r2SCAN+rVV10 predicts that HgIn4As4Se (space group No. 160) has a calculated density of 6.09 g/cm³, a formation energy with respect to competing phases of 10 meV/atom, a cohesive energy of 2.97 eV atom⁻¹ and a total DOS at the Fermi energy of 0.00 per eV per atom.

r2SCAN+rVV10 predicts that Ba3GeO (space group Pnma) has a calculated density of 5.45 g/cm³, a formation energy with respect to competing phases of -33 meV/atom and a cohesive energy of 4.27 eV atom⁻¹.

r2SCAN+rVV10 predicts that InClF2 (space group No. 136) has a calculated density of 4.53 g/cm³, a formation energy with respect to competing phases of 10 meV/atom and a cohesive energy of 3.80 eV atom⁻¹.

r2SCAN+rVV10 predicts that Sr9In4H (space group I4/m) has a calculated density of 4.14 g/cm³, a formation energy with respect to competing phases of 8 meV/atom, a cohesive energy of 2.61 eV atom⁻¹ and a total DOS at the Fermi energy of 0.99 per eV per atom.

r2SCAN+rVV10 gives CuPt2Se4 (space group No. 227) a calculated density of 9.01 g/cm³, a formation energy with respect to competing phases of 45 meV/atom, a cohesive energy of 4.22 eV atom⁻¹ and a total DOS at the Fermi energy of 0.56 per eV per atom.

r2SCAN+rVV10 gives K2TeOF4 (space group No. 63) a calculated density of 3.68 g/cm³, a formation energy with respect to competing phases of 10 meV/atom and a cohesive energy of 3.83 eV atom⁻¹.

r2SCAN+U gives MnSn(BO3)2 (space group No. 148) a calculated density of 4.77 g/cm³ and a formation energy with respect to competing phases of -22 meV/atom. When it is measured, the density is 4.73 g/cm³ (tusionite, dolomite type, measured specific gravity).

r²SCAN predicts that Bi2MgTe4 (space group No. 166) has a calculated density of 6.70 g/cm³, a formation energy with respect to competing phases of 21 meV/atom and a cohesive energy of 2.66 eV atom⁻¹.

r²SCAN gives Zr5Bi (space group No. 12) a calculated density of 7.87 g/cm³, a cohesive energy of 5.24 eV atom⁻¹ and a total DOS at the Fermi energy of 1.244 per eV per atom.

r²SCAN gives AcPd2Al5 (space group No. 71) a calculated density of 6.22 g/cm³, a formation energy with respect to competing phases of -25 meV/atom, a cohesive energy of 4.44 eV atom⁻¹ and a total DOS at the Fermi energy of 0.29 per eV per atom.

r²SCAN gives Ga8Ge (space group No. 139) a calculated density of 6.45 g/cm³, a formation energy with respect to competing phases of 180 meV/atom, a cohesive energy of 2.77 eV atom⁻¹ and a total DOS at the Fermi energy of 0.32 per eV per atom.

r²SCAN predicts that V2Pt3 (space group No. 71) has a calculated density of 15.70 g/cm³, a formation energy with respect to competing phases of 19 meV/atom, a cohesive energy of 5.90 eV atom⁻¹ and a total DOS at the Fermi energy of 0.60 per eV per atom.

GGA-PBEsol predicts that CdGa2SnAs4 (space group No. 121) has a calculated density of 5.52 g/cm³, a formation energy with respect to competing phases of 19 meV/atom and a total DOS at the Fermi energy of 0.00 per eV per atom.

r²SCAN predicts that PbY4Ti3O14 (space group No. 166) has a calculated density of 5.75 g/cm³, a formation energy with respect to competing phases of 13 meV/atom and a cohesive energy of 6.63 eV atom⁻¹.

r²SCAN predicts that ordered Bi3In0.75Al0.25O7 (space group No. 5) (non-spin-polarized) has a calculated density of 8.76 g/cm³ and a cohesive energy of 4.03 eV atom⁻¹.

r²SCAN predicts that La3Cu4 (space group No. 71) has a calculated density of 6.85 g/cm³, a formation energy with respect to competing phases of 12 meV/atom, a cohesive energy of 4.07 eV atom⁻¹ and a total DOS at the Fermi energy of 0.71 per eV per atom.